DFT results

| Compound | System | Method | Remark | Stable charge across the gap of Ge [e] |
|---|---|---|---|---|
| dangling bond on a Ge atom bonded to three Ge, with added NH2, near the interface of GeO2 on Ge(001) | z = 0.8 Å into Ge, with z = 0 at interface 1 | HISS | one site in one model; shallow levels aren't counted; a lower structure may be missing | 0.00 |